First-principles data

HSE06 predicts that Tl2OsO5 (space group P21/c) has a calculated min. direct gap of 1.45 eV.
r2SCAN+rVV10 predicts that the (012) surface of MgCoGa4 (space group Pmma) (no spin) has a surface energy σ of 1.22 J m-2.
HSE06 predicts that P4O6S (space group P21/c) has a calculated min. direct gap of 4.77 eV.
r2SCAN predicts that SnGe2 (space group Pmma) has a ΔHf of 0.07 eV per atom.
HSE06 predicts that ZrMo2O8 (space group C2) has a calculated min. direct gap of 3.80 eV.
r2SCAN gives Li3Ca2PN4 (space group P21) a decomposition energy ΔEd (compound minus competing phases) of -31 meV/atom.
r2SCAN predicts that PrNiSb2 (space group P4/nmm) has a bulk modulus B0 of 76 GPa.
HSE06 gives AlNbCl8 (space group C2/c) a calculated min. direct gap of 3.48 eV and a calculated electronic band gap Eg with SOC included of 3.44 eV.
r2SCAN gives SrMg2Ni9 (space group P4/mbm) a ΔHf of -0.08 eV per atom.
r2SCAN gives the (310) surface of spinel MgIn2O4 (space group Fd-3m) (remark: may be polar) a surface energy σ of 1.45 J m-2.
derived from HSE06, and from the study of self-trapping (r2SCAN, with the carrier's self-interaction removed), with any spin-orbit correction predicts that Cs(H2S)(SeH) (space group Pnma) has a calculated band gap (including any spin-orbit correction) minus the self-trapped hole level depth of 1.76 eV.
r2SCAN+rVV10 gives SrPdF6 (space group R-3) a ρ of 4.40 g/cm³, a decomposition energy ΔEd (compound minus competing phases) of 58 meV/atom and a cohesive energy of the solid of 4.03 eV per atom.